First-principles data

When the reaction [CH3O3S]* + Ru(tmm)(CO)3 → [CH3O3S]Ru(tmm)(CO)2* + CO (Ru(tmm)(CO)3 = tricarbonyl(trimethylenemethane)ruthenium) at a full inhibitor layer of methanesulfonic acid (bound by MeSO3H + OH* → CH3SO3* + H2O; 3.4 per nm²), less one molecule per cell, on amorphous SiO₂ surface with an OH density of 4.1 nm⁻² (1.45 nm² supercell, gas pressure 10 Pa) is calculated with transition-state theory on HSE06-D3(BJ)//r2SCAN+rVV10 (remark: not checked against measurements; an unconfirmed saddle; one patch of a glass that a learned potential made; the slab has a lower form; with estimated vibrations), the log10 of the net rate per site in s⁻¹, ignoring competing reactions (150 °C) is -16.0, the log10 of the net rate per site in s⁻¹, ignoring competing reactions (250 °C) is -13.2 and the log10 of the net rate per site in s⁻¹, ignoring competing reactions (350 °C) is -11.4.